Task: estimate the PBEsol result for Vac_La^{0} in LaAl2C2 (space group P-3m1) (30 atoms per supercell, pure elements as reference).
Answer: defect formation energy 3.12 eV

Q: What does rVV10 give for a neutral Ti vacancy (site 1 of 2) in HfTi4Te10 (space group P-3m1) (45-atom cell, from the pure elements)?
A: The defect formation energy is 3.39 eV.

Q: What does r2SCAN give for Nb_Sb^{0} in Nb5Ga2Sb (space group I4/mcm) (32 atoms per supercell, pure elements as reference)?
A: The defect formation energy is 2.75 eV.

Q: What does PBEsol give for Al_Ni^{0} (next to 8 Al) in IrNi3CuAl5 (space group P4mm) (40 atoms per supercell, pure elements as reference)?
A: The defect formation energy is 1.72 eV.

Task: estimate the r2SCAN+rVV10 result for a neutral S vacancy (site 1 of 2) in In3Se2S2 (space group R3m) (28-atom cell, from the pure elements).
Answer: defect formation energy 1.55 eV

Q: What does r2SCAN give for Vac_Ge^{0} in FeNi6Ge (space group P4/mmm) (32 atoms per supercell, pure elements as reference)?
A: The defect formation energy is 2.32 eV.

Task: estimate the vdW-DF-cx result for neutral antisite K on the Rb sublattice (next to 4 Bi, 1 Cs, 3 K and 3 Rb) in ordered Cs₀.₅Rb₁.₅KBi (space group P3m1, #156) (32-atom supercell, referenced to the pure elements) (remark: doubtful: it includes the strain energy of another functional's geometry).
Answer: defect formation energy 0.08 eV

Task: estimate the TM result for Vac_Hf^{0} (14-fold site) in Hf6FeGe2 (space group P31m) (27 atoms per supercell, pure elements as reference) (remark: doubtful: it includes the strain energy of another functional's geometry).
Answer: defect formation energy 3.17 eV

Task: estimate the r2SCAN result for Va_O^{0} (next to 3 Ca and 3 V) in Ca2VO3 (space group C2/m) (48 atoms per supercell, pure elements as reference).
Answer: defect formation energy 6.37 eV

Task: estimate the PET-MAD-S 1.6 (machine-learned potential) result for C_i^{0} in Pt3Ag (space group P-6m2) (Pt-rich limit, 36-atom supercell).
Answer: defect formation energy 1.47 eV

Task: estimate the PBEsol result for Vac_Cl^{0} (site 2 of 3) in TlZnCl3 (space group Cc) (30 atoms per supercell, pure elements as reference).
Answer: defect formation energy 3.33 eV

Task: estimate the r2SCAN-L result for Vac_Si^{0} in PdNi3GeSi3 (space group R3) (32 atoms per supercell, pure elements as reference) (remark: doubtful: it includes the strain energy of another functional's geometry).
Answer: defect formation energy -1.31 eV

Q: What does HSE06 give for a neutral Sn vacancy in Pd4NiCuSn2 (space group Pmmm) (32-atom cell, from the pure elements) (remark: doubtful: it includes the strain energy of another functional's geometry)?
A: The defect formation energy is 2.56 eV.

Q: What does HSE06 give for Vac_Ga^{0} (site 1 of 6) in ordered In0.125Ga0.75Al0.125Sb (space group P1) (32 atoms per supercell, pure elements as reference) (remark: doubtful: it includes the strain energy of another functional's geometry)?
A: The defect formation energy is 2.81 eV.

Q: What does r2SCAN give for Vac_Rh^{0} (site 1 of 3) in SrLa2Rh9 (space group R-3m) (36 atoms per supercell, pure elements as reference)?
A: The defect formation energy is 1.64 eV.

Task: estimate the PET-OMat-S (machine-learned potential) result for Vac_Ti^{0} (13-fold site) in Ti6CuGa2 (space group P-62m) (27 atoms per supercell, pure elements as reference).
Answer: defect formation energy 2.63 eV

Task: estimate the SCAN result for a neutral Al vacancy (site 1 of 6) in GaAl6N3P4 (space group R3m) (42-atom cell, from the pure elements) (remark: doubtful: it includes the strain energy of another functional's geometry).
Answer: defect formation energy 4.57 eV

Task: estimate the LDA result for Vac_Bi^{0} (site 1 of 3) in Sc2Bi3SbTe9 (space group P1) (30 atoms per supercell, pure elements as reference) (remark: doubtful: it includes the strain energy of another functional's geometry).
Answer: defect formation energy 2.30 eV

Task: estimate the HSE06 result for a neutral Y interstitial in Y6NiSb2 (space group P-62m) (27-atom cell, from the pure elements) (remark: doubtful: it includes the strain energy of another functional's geometry).
Answer: defect formation energy 3.07 eV

Q: What does r2SCAN give for Vac_Al^{0} (next to 6 Al and 6 Ga) in ordered Ga0.4Al0.6 (space group R-3m) (Al-rich limit, 65-atom supercell)?
A: The defect formation energy is 0.09 eV.

Q: What does PBEsol give for Ta_Pt^{0} (site 4 of 4) in Y2TaPt9 (space group P4/mmm) (24 atoms per supercell, pure elements as reference)?
A: The defect formation energy is 1.48 eV.

Task: estimate the LDA result for Vac_Ba^{0} (16-fold site) in BaHBr2 (space group P2/m) (32 atoms per supercell, pure elements as reference) (remark: doubtful: it includes the strain energy of another functional's geometry).
Answer: defect formation energy 9.31 eV

Task: estimate the N12 result for Vac_Zr^{0} (13-fold site) in Zr3Co2Au (space group P4/mmm) (24 atoms per supercell, pure elements as reference) (remark: doubtful: it includes the strain energy of another functional's geometry).
Answer: defect formation energy 2.19 eV

Q: What does SOGGA give for a neutral vanadium antisite on the Ga site in full-Heusler VRu2Ga (32 atoms per supercell, pure elements as reference) (remark: doubtful: it includes the strain energy of another functional's geometry)?
A: The defect formation energy is 0.57 eV.

Q: What does MACE-MPA-0 (machine-learned potential) give for Vac_Y^{0} (site 2 of 2) in MgY2HfO6 (space group R3) (40 atoms per supercell, pure elements as reference)?
A: The defect formation energy is 12.08 eV.

Q: What does r2SCAN+D3(BJ) give for Se_Sn^{0} (site 2 of 4) in ordered Sn0.8Ge0.2S0.8Se1.2 (space group P3m1) (45 atoms per supercell, pure elements as reference)?
A: The defect formation energy is 1.84 eV.

Q: What does r2SCAN+rVV10 give for a neutral H interstitial in HfZrN2O (space group I4mm) (25-atom cell, from the pure elements)?
A: The defect formation energy is 1.77 eV.

Task: estimate the LDA result for Vac_Ti^{0} in a sheet of ZrTi2SnSe8 (24 atoms per supercell, pure elements as reference) (remark: doubtful: it includes the strain energy of another functional's geometry).
Answer: defect formation energy 4.79 eV

Task: estimate the LDA result for Li_i^{0} in ordered GaP0.2As0.4Sb0.4 (space group P1) (30 atoms per supercell, pure elements as reference) (remark: doubtful: it includes the strain energy of another functional's geometry).
Answer: defect formation energy -0.39 eV

Task: estimate the PET-OMat-S (machine-learned potential) result for Vac_Se^{0} in ordered Mg0.5Cd0.5Se0.5Te0.5 (space group Cc) (32 atoms per supercell, pure elements as reference).
Answer: defect formation energy 3.15 eV

Task: estimate the PET-OMat-S (machine-learned potential) result for Vac_Cs^{0} in CsLiMgS2 (space group I-4m2) (25 atoms per supercell, pure elements as reference).
Answer: defect formation energy 2.98 eV

Q: What does MACE-MPA-0 (machine-learned potential) give for Vac_In^{0} (site 2 of 3) in ordered Sc0.125In0.75Ga0.125N (space group C2/m) (32 atoms per supercell, pure elements as reference)?
A: The defect formation energy is 1.51 eV.